In2Ga2AlSb5 [R3m]; DFT-PBEsol; arithmetic mean of the Voigt and Reuss shear moduli: 24.39 GPa; Young's modulus (Voigt–Reuss–Hill average): 62.46 GPa; C11: 82.77 GPa; C12: 32.01 GPa; C13: 26.57 GPa; C33: 91.22 GPa
YTl2BiSeS3 [Pm]; SevenNet-0 (machine-learned potential); arithmetic mean of the Voigt and Reuss shear moduli: 15.71 GPa; Young's modulus (Voigt–Reuss–Hill average): 41.49 GPa; maximum zone-centre phonon frequency ω_max of the modelled cell: 230.1 cm⁻¹; mixing energy relative to YTl2BiS4 and YTl2BiSe4 in the P2/m structure: 5.492 meV per atom; νH: 0.320; vL (polycrystal): 3.020 km/s
AlB4N5 [I-4m2, No. 119]; PET-MAD-S 1.6 (machine-learned potential); arithmetic mean of the Voigt and Reuss shear moduli: 273.6 GPa; Young's modulus (Voigt–Reuss–Hill average): 637.2 GPa; C11: 748.4 GPa; C12: 17.84 GPa; C13: 167.5 GPa; C33: 651.0 GPa
Ca4Ni [Pm-3m, No. 221]; PET-OMat-S (machine-learned potential); arithmetic mean of the Voigt and Reuss shear moduli: 16.04 GPa; Young's modulus (Voigt–Reuss–Hill average): 39.44 GPa; C11: 52.18 GPa; C12: 10.38 GPa; C44: 13.42 GPa; νH: 0.230
SrZnSn3 [I4mm]; PET-OMAD-S (machine-learned potential); arithmetic mean of the Voigt and Reuss shear moduli: 3.10 GPa; Young's modulus (Voigt–Reuss–Hill average): 9.10 GPa; νH: 0.467; vL (polycrystal): 2.829 km/s; transverse sound velocity vt of the polycrystalline aggregate: 0.703 km/s; Debye temperature (elastic): 79.71 K
PbHgSSe [P3m1, No. 156]; PET-OMat-S (machine-learned potential); arithmetic mean of the Voigt and Reuss shear moduli: 14.35 GPa; Young's modulus (Voigt–Reuss–Hill average): 38.47 GPa; C11: 63.63 GPa; C12: 28.98 GPa; C13: 30.29 GPa; C33: 56.32 GPa
InAl3P2SbAs [Amm2]; PET-MAD-S 1.6 (machine-learned potential); arithmetic mean of the Voigt and Reuss shear moduli: 33.88 GPa; Young's modulus (Voigt–Reuss–Hill average): 86.48 GPa; maximum zone-centre phonon frequency ω_max of the modelled cell: 386.7 cm⁻¹; mixing energy relative to InAl3P2As2 and InAl3P2Sb2 in the Amm2 structure: 26.91 meV per atom; νH: 0.276; calculated Vickers hardness (empirical relation): 5.116 GPa
AgIn2AsS2 [I-4m2]; SevenNet-0 (machine-learned potential); arithmetic mean of the Voigt and Reuss shear moduli: 12.51 GPa; Young's modulus (Voigt–Reuss–Hill average): 34.41 GPa; C11: 71.06 GPa; C12: 27.87 GPa; C13: 38.16 GPa; C33: 62.88 GPa
Fe2Co3Mn [P4mm, No. 99]; SevenNet-0 (machine-learned potential); arithmetic mean of the Voigt and Reuss shear moduli: 97.54 GPa; Young's modulus (Voigt–Reuss–Hill average): 244.1 GPa; C11: 339.3 GPa; C12: 59.41 GPa; C13: 128.1 GPa; C33: 189.0 GPa
ordered Sr0.75Ca0.25RhSn [I4mm, No. 107]; SevenNet-l3i5 (machine-learned potential); arithmetic mean of the Voigt and Reuss shear moduli: 5.91 GPa; Young's modulus (Voigt–Reuss–Hill average): 16.60 GPa; maximum zone-centre phonon frequency ω_max of the modelled cell: 181.8 cm⁻¹; mixing energy relative to SrRhSn and CaRhSn in the P4/nmm structure: 0.071 meV per atom; νH: 0.404; vL (polycrystal): 2.451 km/s
TaCuRhZn [I-4m2, No. 119]; SevenNet-l3i5 (machine-learned potential); arithmetic mean of the Voigt and Reuss shear moduli: 23.57 GPa; Young's modulus (Voigt–Reuss–Hill average): 67.78 GPa; C11: 210.2 GPa; C12: 152.6 GPa; C13: 178.2 GPa; C33: 192.7 GPa
Zr2Cu3Si [R-3m]; PET-OMat-S (machine-learned potential); arithmetic mean of the Voigt and Reuss shear moduli: 63.74 GPa; Young's modulus (Voigt–Reuss–Hill average): 163.6 GPa; C11: 220.7 GPa; C12: 91.63 GPa; C13: 75.57 GPa; C33: 208.7 GPa